DFT results

HSE06 hybrid DFT predicts that O vacancy in magnesite (MgCO3) [R-3c] has a transition level above valence band (+2/+1) of 2.24 eV, a transition level below conduction band (+2/+1) of 4.92 eV, a transition level above valence band (+1/0) of 2.86 eV, a transition level below conduction band (+1/0) of 4.30 eV, a transition level above valence band (0/-1) of 6.38 eV and a transition level below conduction band (0/-1) of 0.78 eV.